DFT results

| Compound | Space group | Method | Result |
|---|---|---|---|
| Sn4PtIr3Sr2 | No. 115 | r²SCAN | formation energy -0.58 eV/atom |
| WNbTa2B4 | No. 38 | r²SCAN | mean Bader basin volume (Ta) 12.4 Å³; mean Bader basin volume (Nb) 12.3 Å³; mean Bader basin volume (W) 14.4 Å³; mean Bader basin volume (B) 9.1 Å³ |